First-principles data

PdSnSe4 (P2/m, monoclinic), two-dimensional (2D) nanosheet, 2-layer stack by rVV10 → ionisation energy 5.50 eV
ThTlTe2Br (P21/m, monoclinic) by DFT (r2SCAN) → a-axis lattice constant 9.592 Å, unit-cell edge length b 4.527 Å, c-axis lattice parameter 9.638 Å, ρ 6.344 g/cm³, nearest-neighbor distance averaged over all atoms 3.059 Å, β (conventional cell) 105.2 deg
SrN6 (Fddd, orthorhombic), (0 1 0)-oriented surface, slab thickness = 11.5 Å by DFT-PBEsol → surface formation energy 0.34 J m-2
Nb5Si3 (Fmmm, orthorhombic), substitutional Bi impurity at the Si site (Bi_Si) (site 3 of 3), 1 of 12 replaced by DFT (r2SCAN) → substitution energy 4.41 eV
Ti2In5 (P4/mbm, tetragonal), (1 0 0)-oriented surface, slab thickness = 5.0 Å by DFT (LDA) → D(E) averaged from about 0.2 eV below to about 0.2 eV above E_F 1.364 states/eV per atom
TaNb2, (001) film, about 10 Å thick, with Hf for the outermost Nb by SCAN+rVV10 → vacuum work function 3.58 eV
BaAl2S4 (I422, tetragonal), (1 0 0)-oriented surface, slab thickness = 7.7 Å by DFT (LDA) → ionisation energy 6.44 eV
CaNiSiGe2 (I4mm, tetragonal) by DFT (r2SCAN) → a-axis lattice constant 4.227 Å, c-axis lattice parameter 9.716 Å, ρ 5.206 g/cm³, nearest-neighbor distance averaged over all atoms 2.458 Å, shortest interatomic distance 2.218 Å